DFT results

1. Ba3Pt8Zn [R3m]: DFT-r2SCAN bare plasma frequency ωpl 3.59 eV, root-mean-square Fermi velocity 5.52 ×10⁵ m/s, ρ0λ product 21.8 ×10⁻¹⁶ Ω m², lowest free-carrier plasma energy 3.50 eV, largest intraband plasma frequency 3.63 eV, ρ × λ (best axis) 21.2 ×10⁻¹⁶ Ω m²